Computed values

We ran r²SCAN on Cu$_{4}$Nb$_{5}$Si$_{4}$ [I4/m] and found that its electrical resistivity at 300 K is 36.0 μΩ·cm.